First-principles data

the a-Al2O3/AlAu interface was studied in r²SCAN (remark: a learned potential made the glass; this method failed a lab check: effective work function on HfO₂), where its EWF equals 4.05 eV. Within r2SCAN+rVV10, P63/mmc Mg(10-11) on Pnma Ca2Ge(001) is found to have a closest atomic contact across the interface of 2.83 Å and an interface dipole of 1.48 eV. YCuO2(11-20) on a BaHfN2(001) substrate was studied in r2SCAN+rVV10 with HSE06 band edges, where its valence band offset (YCuO2 relative to BaHfN2) equals -0.742 eV and its conduction band offset (YCuO2 relative to BaHfN2) equals 1.04 eV. Within r2SCAN+rVV10, the hafnium(0001)/beryllium carbide (111) interface is found to have a closest atomic contact across the interface of 2.49 Å and an interface dipole of 1.38 eV. Within r2SCAN+rVV10 with HSE06 band edges, potassium peroxide (110) on a sodium chloride (100) substrate is found to have a valence band offset (KO relative to NaCl) of 2.82 eV and a conduction band offset (KO relative to NaCl) of 0.371 eV. Within r2SCAN+rVV10 with HSE06 band edges, CaNb2O4(011) on a barium bromide (101) substrate is found to have a valence band offset (CaNb2O4 relative to BaBr2) of 3.53 eV and a conduction band offset (CaNb2O4 relative to BaBr2) of 0.431 eV. Fm-3m PtIn2(111) on Pnma InSbS3(001) was studied in r2SCAN+rVV10 with HSE06 band edges (remark: this method failed a lab check: a barrier's change between two metals on one substrate), where its n-type barrier height equals 0.0752 eV and its p-type barrier height equals 2.08 eV. Within r2SCAN+rVV10, the NbIr3(100)/magnesium telluride (10-10) interface, coincidence cell 2 (remark: this method failed a lab check: work of separation) is found to have a work of separation of 2.11 J m⁻². Within r2SCAN+rVV10, P6/mmm HfB2(0001) on Fm-3m Yb(100) is found to have a work of separation of 3.95 J m⁻² and a closest atomic contact across the interface of 2.53 Å. Within r2SCAN+rVV10, Pnma Co2Si(101) on R-3m GeSb2Te4(0001) is found to have a closest atomic contact across the interface of 2.41 Å and an interface dipole of 0.440 eV. Within r2SCAN+rVV10, the Nb3B4(001)/tin selenide (010) (Cmcm) interface, coincidence cell 2 (remark: this method failed a lab check: work of separation) is found to have a work of separation of 2.40 J m⁻². the mercuric iodide (001)/germanium(100) interface was studied in r2SCAN+rVV10, where its work of separation equals 0.931 J m⁻², its closest atomic contact across the interface equals 2.51 Å and its interface dipole equals 0.264 eV.